DFT results

[DFT (r2SCAN)] Mg6ScCa(10-10) surface (P-6m2), 2 Mg termination above Mg: work function Φ = 3.69 eV
[r2SCAN+rVV10 with HSE06 band edges] K2LiInAs2 (Cmce), V on Li's site: zero-phonon line for electron capture in charge state +2 = 0.95 eV, Franck-Condon shift d_FC for capture of an electron by a center of charge +2 = 0.25 eV, average phonon energy for electron capture in charge state +2 = 20 meV, lower limit of the Huang-Rhys parameter for electron capture at q = +2 = 12.4, classical nonradiative multiphonon (NMP) barrier for electron capture in charge state +2 = 0.50 eV, emission maximum assuming radiative electron capture by a center of charge +2 = 0.70 eV
[r2SCAN+rVV10 with HSE06 band edges] Cd3MgS4 (P-43m), V_Cd center, in the growth that favours it most (remark: further charges may be stable): midgap formation energy = 2.31 eV
[DFT (r2SCAN)] V3Se4 (C2/m), neutral V vacancy, site 2a at 0 0 0, V-rich: E_form = 2.30 eV
[r2SCAN+rVV10 with HSE06 band edges] ZnMgTeSe (R3m), H_i center: (+/-) transition level above the valence band = 0.92 eV, (+/-) transition level below the conduction band = 1.62 eV
[r2SCAN+U] Ni2La2O5(011) surface (C2/c), O termination above 2 O, from the bulk band edges: E_vac − E_CBM = 2.78 eV
[r2SCAN with HSE06 band edges] CuLuSrS3 (Cmcm), Sr_Lu center: (0/-) acceptor level above the valence band = 0.05 eV, (0/-) acceptor level below the conduction band = 2.22 eV
[r2SCAN with HSE06 band edges] Ba2ZnN2 (I4/mmm), Zn vacancy, in the growth that favours it most: midgap formation energy = 0.34 eV
[DFT (r2SCAN)] GaSc3C(100) surface (Pm-3m), ScGa termination above Sc2C and, on the other side, Sc2C termination above ScGa: averaged surface energy E_surf = 1.58 J/m², mean tensile surface stress averaged over in-plane directions = 0.6 N/m
[DFT (r2SCAN)] MnMg3H7(11-20) surface (P6_3/mmc), half a plane of H termination above Mg3MnH3: surface energy per unit area = 0.70 J/m²
[r2SCAN+rVV10] PtP2O6F2(01-13) surface (P-3), F termination above half a plane of O, P, O, O, F, Pt and O: offset of the empty surface band minimum below the bulk CBM = 0.28 eV, half the trace of the surface stress tensor (tensile positive) = 0.3 N/m
[r2SCAN with HSE06 band edges] ZnSe, V_Se center, in the growth that favours it most (remark: further charges may be stable): midgap formation energy = 1.95 eV
[hybrid DFT (HSE06)] InxGa1−xSe (x = 0.104) (P6_3/mmc), disordered solid solution: calculated E_g (with SOC) = 1.77 eV, calculated bowing constant of the band gap = 0.23 eV
[r2SCAN+rVV10 with HSE06 band edges] Cd4MgSe5 (I-4), V_Mg center, in the growth that favours it most (remark: further charges may be stable): formation energy at the VBM for charge state +4 = 1.81 eV, formation energy at the VBM for charge state +3 = 1.37 eV, formation energy at the VBM for charge state +2 = 1.32 eV, formation energy at the VBM for charge state 0 = 2.33 eV, formation energy at the VBM for charge state -1 = 2.79 eV, formation energy at the VBM for charge state -2 = 3.84 eV
[DFT (r2SCAN)] NbEu3O6 (P2_1/c): calculated band-gap energy = 0.06 eV
[r2SCAN+rVV10] Pt2Te3 (R-3m), isolated Si solute atom (remark: it replaces Te; with a chemical potential of -0.52 eV for the replaced atom): heat of solution with respect to the pure elemental solute = -0.25 eV